DFT results

Within HSE06 + spin-orbit coupling, free carriers (electrons) in Bi2Te3 (C2/m) is found to have a thermoelectric power (TEP) at 900 K with doping of 1e+18 per cubic centimetre of -43 μV K⁻¹, a thermoelectric power (TEP) at 900 K with doping of 1e+19 per cubic centimetre of -67 μV K⁻¹, a thermoelectric power (TEP) at 900 K with doping of 1e+20 per cubic centimetre of -124 μV K⁻¹ and a thermoelectric power (TEP) at 900 K with doping of 1e+21 per cubic centimetre of -43 μV K⁻¹.